{"compound": "wurtzite aluminium arsenide(11-20) surface", "space_group": "#186", "system": "4.0 Å thick", "method": "PET-OMat-S (machine-learned potential)", "γ_surf [J m-2]": 0.56}
{"compound": "CuPt-ordered In0.5Ga0.5P", "method": "MACE-MPA-0 (machine-learned potential)", "V/N [Å^3/atom]": 23.9}
{"compound": "Ga3Al2Sb5", "space_group": "R3m", "system": "(11-20) surface, 6.5 Å film", "method": "DFT-PBEsol", "avg. NN distance r_NN [Å]": 2.653, "height difference between the highest and lowest nuclei in the film [Å]": 4.899, "minimum atomic pair distance r_min [Å]": 2.636}
{"compound": "RuAl", "system": "(110) film, about 12 Å thick, with Ti for the outermost Al", "method": "DFT (LDA)", "avg. NN distance r_NN [Å]": 2.528, "thickness d from the bottommost to the topmost atom [Å]": 10.43, "distance from a substituted site to the nearest host atom in the film [Å]": 2.510}
{"compound": "ordered MgS0.5Te0.5(010) surface", "space_group": "#8", "system": "4.3 Å thick", "method": "PW91", "CBM depth below vacuum [eV]": 3.00}
{"compound": "TiNbO4", "space_group": "#119", "method": "DFT-PBE", "V/N [Å^3/atom]": 12.6}
{"compound": "alpha-lead difluoride(001) surface", "system": "11.5 Å thick", "method": "DFT-PBE", "IP [eV]": 6.52}
{"compound": "ordered Ge0.75Si0.25", "space_group": "#187", "system": "antimony replacing silicon, dopant: Sb, 25%", "method": "SCAN", "calculated E_gap (HOMO-LUMO) [eV]": 0.000}
{"compound": "anatase-type ZrO2", "space_group": "I41/amd", "system": "(110) surface, 5.7 Å film", "method": "HSE06@PBE", "IP [eV]": 7.92}
{"compound": "dhcp K", "space_group": "P63/mmc", "system": "(10-10) surface, 8.2 Å film", "method": "DFT-PBEsol", "remark": "doubtful: it includes the strain energy of another functional's geometry", "γ_surf [J m-2]": 0.13, "measured": "K (bcc, Im-3m): mean surface energy = 0.149 J/m²"}
{"compound": "ordered Sb2Se0.5Te2.5(010) surface", "space_group": "#12", "system": "4.2 Å thick", "method": "DFT-PBEsol", "avg. NN distance r_NN [Å]": 2.720, "height difference between the highest and lowest nuclei in the film [Å]": 3.871, "minimum atomic pair distance r_min [Å]": 2.615}
{"compound": "TiMoN", "space_group": "#74", "method": "DFT-PBEsol", "near-Fermi-level density of states (DOS, window half-width ≈ 0.2 eV) [states/eV per atom]": 0.600, "Hill shear modulus [GPa]": 113.4, "Hill-averaged Young's modulus [GPa]": 292.8}
{"compound": "YAl2N3", "space_group": "#11", "method": "DFT-PBEsol", "calculated lowest direct bandgap [eV]": 1.430}
{"compound": "YNiAl", "space_group": "#189", "method": "revPBE", "near-Fermi-level density of states (DOS, window half-width ≈ 0.4 eV) [states/eV per atom]": 0.746}
{"compound": "Zn3SSeTe", "space_group": "#156", "system": "neutral antisite sulfur on the selenium sublattice, 24 atoms per supercell", "method": "DFT-PBEsol", "mean outward NN displacement Δr around the defect [Å]": -0.083, "largest atomic shift in the host crystal [Å]": 0.113}
{"compound": "ordered Sc0.8In0.2N(100) surface", "space_group": "#12", "system": "18.4 Å thick", "method": "B3LYP+D3(BJ)", "calculated band gap [eV]": 0.85}